Simulation summary

| compound | space group | system | method | remark | result |
|---|---|---|---|---|---|
| sinoite (Si2N2O) | - | Ni_Si defect, charge -2, spin 1, about C1 symmetry, nucleus: Si with 1 O at 1.65 Å and 3 N at 1.65 to 1.76 Å, 2.99 Å from the atom with the most spin | DFT-HSE06 | - | net spin within the atom's Voronoi cell 0.005 electrons; atomic s spin population ρ_s (PAW sphere) -0.001 electrons; PAW-sphere p spin population of the atom 0.001 electrons; atomic d spin population ρ_d (PAW sphere) 0.003 electrons |
| reaction MoCp2Cl2* → Mo(cyclo[CCHCHCHCH])CpCl2* + H* on Mo(110) precovered with 11.4 O per nm² | - | surface cell area 1.75 nm² | RPBE//rev-vdW-DF2 | the layer has a lower arrangement that the search missed; the layer rearranges into a higher form than its reference, and a lower one may exist; it binds differently on the clean surface | transition-state destabilisation relative to the clean surface, both energies referenced to the gas (positive = less stable) 1.37 eV |
| hydrogen-terminated germanium (110) with one Ge-H bond per top-layer atom | - | etch step (*Ge)(*GeH)2GeH + HF(g) + H2O(g) → (*GeH)2GeHF + *GeH + H2O(g) (HF breaking the Ge-Ge back bond, with H2O as the proton's relay), 1.36 nm² surface cell | r2SCAN+rVV10 | its k-points omit Γ, so the gap may be too wide | highest occupied level of the slab relative to the vacuum level before reaction -4.97 eV; vacuum-aligned LUMO level of the starting slab -2.84 eV; E_HOMO − E_vac of the slab (after the step, any gaseous product desorbed) -5.14 eV; vacuum-aligned lowest unoccupied level of the product slab, free of gaseous products -3.01 eV |
| Al4Sb3As | P-43m | F on As's site, an ordered alloy | r2SCAN+rVV10 with HSE06 band edges | spin-orbit coupling matters here, and is left out | (2+/0) charge transition level above the VBM 0.42 eV; (2+/0) charge transition level below the CBM 1.00 eV |